DFT results

reaction Cu(acac)2* → Cu(acac)* + acac* on Al-terminated θ-CuAl2(001) precovered with 1.6 acac per nm², 1.83 nm² cell, acac: acetylacetonate; rev-vdW-DF2 (remark: the barrier may be far too high, as the path may not begin at the reactant's lowest pose; the saddle has no imaginary mode on a rigid slab; the surface itself rearranges); Cu-O separation at the saddle point for the dissociating bond 3.51 angstrom; net atomic Bader charges summed over the adsorbate in the transition state -3.38 e; zero-point energy contribution to the forward activation barrier 0.03 eV
Zr_Hf at the 180° domain wall on (100) in polar orthorhombic HfO2 (space group Pca2_1), with the tetragonal pattern reversed and the polar layers in register, charge 0, defect at (0, 0, 0) of the non-polar parent's cell, one defect per 51 Å² of wall; r²SCAN+rVV10 (remark: not checked against measurements); Eb to the domain wall (positive if attractive) 0.036 eV; energy difference between the two domains (absolute value) 0.000 eV
Hf0.5Zr0.5O2:Lu (6.25 cat%) in the monoclinic P21/c phase with compensating V_O on 1.56% of sites, unstressed, disorder represented by a single Hf15Zr15Lu2O63 quasirandom cell; r2SCAN (remark: not checked against measurements); ΔE vs. Pca2_1 -49.0 meV per formula unit
Hf3Si2 in P4/mbm, r2SCAN structure; r²SCAN + spin-orbit coupling + Boltzmann transport with a constant mean free path (remark: not checked against measurements); Δρ⊥/ρ0 (orbital, averaged over three axes, Bλ = 100 T·nm) 1.4 %; Δρ⊥/ρ0 (orbital, averaged over three axes, Bλ = 1000 T·nm) 38 %; ordinary (orbital) longitudinal magnetoresistance averaged over three axes at a field–mean-free-path product of 100 T nm 0.45 %; ordinary (orbital) longitudinal magnetoresistance averaged over three axes at a field–mean-free-path product of 1000 T nm 8.2 %